DFT results

YTaAs [I4/mmm] by r2SCAN -> lowest zone-center optical phonon frequency (negative if imaginary) 118.5 cm⁻¹
Mg2Cu3Ge [R-3m] by PBEsol -> enthalpy of formation -0.20 eV per atom
ordered Ge0.5Si0.5C [P-4m2], at 5 GPa by r2SCAN -> change in cell volume -2.256 %
Au4S4IBr3 [P1] by HSE06+D3(BJ) (remark: doubtful) -> hole effective mass (harmonic mean over directions) 1.488 m₀
Ti3Te5Se [R3] by rVV10 -> mean atomic volume 27.2 Å³ per atom
HgP2 [P-3m1] by rVV10 -> G_VRH 13.95 GPa, modulus of elasticity (Hill average) 36.48 GPa, elastic stiffness coefficient c11 107.4 GPa, elastic stiffness coefficient c12 21.42 GPa, elastic stiffness coefficient c13 10.15 GPa
K2PbSe2O8 [R-3m], -2.4% biaxial strain in the (11-20) plane by MVS -> computed E_g 4.42 eV
Mg3Hf4Zr2 [P-1], at 4 GPa by rev-vdW-DF2 -> density of states within about 0.2 eV of the Fermi energy 0.571 states/eV per atom
Ba2ZrGeO6 [Fm-3m] by r2SCAN -> crystal density 6.712 g/cc, nearest-neighbor distance averaged over all atoms 2.138 angstrom, unit-cell edge length a 8.087 angstrom, average nearest-neighbor distance at the 6-coordinate Ge site 1.936 angstrom
MgZnSi2As4 [I-4] by PET-OMat-S (machine-learned potential) -> mean atomic volume 23.2 Å³ per atom
CaNb2O6 [C2/m], on the lattice of CaV2O6 by PBEsol -> nearest-neighbor distance averaged over all atoms 1.869 angstrom, average nearest-neighbor distance at the 5-coordinate Nb site 1.929 angstrom
InNi2Si2 [I4/mmm] by r2SCAN -> (ρλ)_c 9.149 10⁻¹⁶ Ω m²